First-principles data

* orthorhombic ZnMg2O3 (Cmc21): HSE06 (remark: doubtful: it includes the strain energy of another functional's geometry) mixing energy relative to ZnO and MgO in the P63mc structure -5.410 meV per atom